Crystal; Case; Functional; Remark; Result
melt-quenched amorphous InGaZnO₄ (quench rate 270 K/ps); "O atom (bonded to 1 In, 2 Ga and 1 Zn; 3.96 Å from the defect) at interstitial H (charge +1; as a hydroxyl; nearest metals Zn at 2.5 Å, Zn at 2.5 Å, In at 2.7 Å, Ga at 3.0 Å and Ga at 3.0 Å)"; DFT-r2SCAN; "such values missed their lab check; a learned potential made the glass"; "C_Q (e²qQ/h) of ¹⁷O 2.10 MHz; quadrupolar asymmetry 0.78"
a-GaZnO (Ga:Zn = 5:1); "O atom (bonded to 2 Ga and 2 Zn; 3.44 Å from the defect) at an O vacancy holding one H (charge -1; as H on metal; the missing O was bonded to 3 Ga; nearest metals Ga at 1.3 Å, Ga at 2.0 Å, Ga at 2.4 Å, Ga at 3.0 Å and Ga at 3.5 Å)"; HSE06 on r²SCAN geometries; "such values missed their lab check; a learned potential made the glass; metals trap two of the electrons, and in HSE06 such forms are almost never as stable as charge +1"; C_Q (e²qQ/h) of ¹⁷O -3.66 MHz
a-In–Ga–Zn–O with cation ratio In:Ga:Zn = 4:2:3; "O atom (bonded to 2 In and 1 Ga; 3.39 Å from the defect) at an O vacancy holding two H (charge +2; as one H on metal and a hydroxyl; the missing O was bonded to 3 In; nearest metals In at 2.1 Å, In at 2.5 Å, Zn at 2.8 Å, In at 2.9 Å and Zn at 3.4 Å)"; HSE06 on r²SCAN geometries; "such values missed their lab check; a learned potential made the glass"; C_Q (e²qQ/h) of ¹⁷O 3.85 MHz
a-In–Ga–Zn–O with cation ratio In:Ga:Zn = 2:2:1; "O atom (bonded to 3 Ga; 2.85 Å from the defect) at interstitial H (charge -1; as H on metal; nearest metals In at 1.7 Å, Ga at 2.5 Å, Ga at 2.6 Å, Ga at 3.3 Å and Ga at 3.3 Å)"; HSE06 on r²SCAN geometries; "such values missed their lab check; a learned potential made the glass; the structure isn't a minimum in HSE06; usually not the lowest form at this charge"; C_Q (e²qQ/h) of ¹⁷O 6.48 MHz